S-doped Σ3(111) Cu grain boundary (dopant on the compressed Cu site, large-volume Cu site vacant, 4-fold supercell) by r2SCAN (on a learned potential's structure, transmission mesh ang: 130) => specific resistance 0.736 fΩ m²